DFT results

Crystal  Space group  Functional  Shear modulus (Hill average) [GPa]  Young's modulus (Hill average) [GPa]  Elastic constant C11 [GPa]  Elastic constant C12 [GPa]  Elastic constant C13 [GPa]  Elastic constant C33 [GPa]
YGa2N3  P-3m1  PET-OMAD-S (machine-learned potential)  76.85  202.3  327.0  139.8  88.77  360.6
Fe$_{2}$Co$_{3}$Pd$_{3}$  P-4m2, No. 115  EAM (force field)  54.04  147.2  212.3  162.6  157.9  215.8
Al$_{3}$PAsSb  P3m1, No. 156  PET-OMat-S (machine-learned potential)  35.52  89.57  112.9  36.98  32.73  131.6
Zr$_{5}$Sn$_{3}$  P6$_{3}$/mcm, No. 193  PBEsol  59.60  152.3  206.5  105.3  47.87  217.3